PET-MAD gives Ba<sub>3</sub>Al<sub>2</sub>Si<sub>3</sub> (P-62m, No. 189) (temperature: 800) a maximum minus minimum axial CTE (300–800 K, uMLIP MD) of 10.6 ppm/K.